DFT-r2SCAN predicts that B$_2$AlSb$_3$ (space group No. 20) has a VRH shear modulus G of 58.70 GPa, an aggregate Young's modulus Y (VRH) of 141.8 GPa, a Poisson's ratio (Hill) of 0.208, an empirical Vickers hardness estimate of 8.864 GPa and an isotropic aggregate V$_P$ of 5.480 km s⁻¹.